We ran DFT-PBE on the Si_W^0 defect in monoclinic NbWSi4 (C2/m) (36-atom cell) and found that its density of states within about 0.4 eV of the Fermi energy is 0.249 states/eV per atom.

We ran DFT-PBEsol on the Nb_Zr defect in cubic Zr4H7O (P-43m) (1 in 8) and found that its density of states within about 0.4 eV of the Fermi energy is 0.347 states/eV per atom.